Computed values

Within HSE, CsAsO3 in Pma2 is found to have a theoretical minimum direct band gap of 5.09 eV. AgPbSeF in P4/nmm was studied in r2SCAN+rVV10, where its ρ_calc equals 8.63 g/cc, its decomposition energy ΔE_d (compound minus competing phases) equals 0 meV atom⁻¹ and its energy of cohesion equals 3.65 eV/atom.